First-principles data

Q: What does LAK ΔSCF on r²SCAN geometries give for a Ga atom (neighbours O at 1.89, 1.95, 1.95 and 2.03 Å; H at 1.62 Å; nearest metal Ga at 2.76 Å; 1.62 Å from the defect) at an O vacancy holding two H (charge 0; as two H on metals; the missing O was bonded to 2 Ga and 2 Zn; nearest metals Ga at 2.2 Å, Ga at 2.4 Å, Zn at 2.5 Å, Zn at 2.6 Å and Ga at 3.6 Å) in amorphous GaZnO_x (Ga/Zn = 2/1) (remark: not checked against measurements; a learned potential made the glass)?
A: The core-level Ga 2p binding-energy shift (relative to its element's mean in the defect-free film) is -0.65 eV.

Q: What does PW6B95-D3(BJ)//ωB97X-D3(BJ) give for the post-reaction complex for the gas-phase silyl transfer ZrF₄ + Si₂Cl₆ → Zr(SiCl₃)F₃ + SiCl₃F (spin singlet) (remark: not checked against measurements)?
A: The enthalpy at 298 K relative to the separated reactants is 29.4 kJ/mol.

Q: What does ωB97M-V/C-PCM//B3LYP-D4 give for solution-phase Si–Br scission by HF (halogen-etched silicon model cluster Si(SiH₃)₃–Br, water as solvent) (plus 6 explicit H2O, etchant conc. 1 M, proceeding associatively) (remark: this method missed its lab check; in ωB97M-V/SMD it lies below a neighboring minimum, so is no barrier from that side)?
A: The Gibbs energy of the second transition state relative to the separated reactants (2 H transfers, 25 °C) is 1.6 kJ/mol.

Q: What does HSE06 give for palladium at a substitutional site in cubic C in Fd-3m, no. 227 (charge -1, spin 3/2, about Td symmetry, nucleus: C with 4 C at 1.52 to 1.54 Å, 5.06 Å from the atom with the most spin, mean of 12 alike)?
A: The isotropic ¹³C hyperfine coupling a is 1.83 MHz, the axial ¹³C hyperfine coupling b (A∥ = a + 2b) is 0.37 MHz, the net spin on the atom (in its Voronoi cell) is 0.006 electrons, the net s spin on the atom (in its PAW sphere) is 0.001 electrons and the net p spin on the atom (in its PAW sphere) is 0.004 electrons.